First-principles data

DFT-r2SCAN run on CuCo3PtCrS8 (Cm) finished: calculated Eg^dir = 0.46 eV
DFT-r2SCAN run on Ga6Co6Zr (Immm) finished: dissimilarity of the filled cobalt d states to those of palladium = 0.28 eV
DFT-r2SCAN run on Zn2BeLi3As3 (Imm2) finished: density = 4.40 g cm⁻³, decomposition energy ΔEd (compound minus competing phases) = 26 meV/atom, crystal binding energy relative to isolated atoms = 2.82 eV/atom
DFT-PBE run on SnSe (P213) finished: calculated Eg^dir = 1.06 eV; vs lab value: SnSe (orthorhombic, Pnma): smallest direct gap = 1.2 eV (300 K)
anisotropic Eliashberg theory in PBEsol run on La2TeI2 (R-3m) finished: anisotropic Eliashberg Tc = 0.1 K
r2SCAN+D4 run on Ge3HS5Cl (P1) finished: magnetization M = 0.00 μ_B/atom
DFT-r2SCAN run on Ta3Li5S10 (C2/m), no spin finished: density = 4.48 g cm⁻³, crystal binding energy relative to isolated atoms = 4.66 eV/atom, N(EF) = 0.05 per eV per atom
r2SCANh run on ScCuS2 (I-42d) finished: magnetization M = 0.00 μ_B/atom
DFT-PBE run on Ir3La2Si2 (Amm2) finished: bulk modulus K = 139 GPa
DFT-PBE run on BiAgS2 (P3121) finished: density = 6.57 g cm⁻³, decomposition energy ΔEd (compound minus competing phases) = 4 meV/atom, crystal binding energy relative to isolated atoms = 3.05 eV/atom; vs lab value: BiAgS2 (matildite, P-3m1): density = 6.9 g/cm³ (measured density)
DFT-PBE run on Cs3Sr2H7 (I4/mmm) finished: density = 3.18 g cm⁻³, decomposition energy ΔEd (compound minus competing phases) = 20 meV/atom, crystal binding energy relative to isolated atoms = 2.10 eV/atom
DFT-r2SCAN run on half-Heusler YAuSn (F-43m) finished: magnetization M = 0.00 μ_B/atom
DFT-HSE06 run on CsErO3H2 (Cmc21) (remark: 4f levels left out) finished: calculated Eg^dir = 5.18 eV
DFT-r2SCAN run on MgCu2O4 (Fd-3m) finished: volume per atom = 10.2 A^3/atom
r2SCAN+U run on paraelectric hexagonal MnYO3 (P63/mmc) finished: density = 5.10 g cm⁻³; vs lab value: MnYO3 (hexagonal, P63cm): density = 5.14 g/cm³ (single crystal)
DFT-r2SCAN run on Eu3S2F4 (I4/mmm) finished: formation energy per atom = -3.41 eV/atom